First-principles data

Task: estimate the PET-MAD-S 1.6 (machine-learned potential) result for OS₂W [P6/mmm] (remark: doubtful: the cell and its end members may not have kept one structure).
Answer: mixing energy relative to WO₃ and WS₃ in the P6/mmm structure -2.759 meV/atom